Compound, System, Theory, Remark, Shortest Zn–O bond length [Å], Longest Zn-O bond distance [Å], Length of the Zn-N bond to the adsorbed species [Å]
bare wurtzite ZnO(10-10), "surface Zn atom (bonded to 3 O, and to N of the adsorbate; level with the adsorbate-free surface's top heavy atom; one of 2 alike) beside the adsorbed product of the step Zr(NMe2)4 → Zr(NMe2)3* + NMe2*, coverage 0.75 per nm²", r2SCAN+rVV10, the product may have lower forms, 1.94, 2.05, 2.04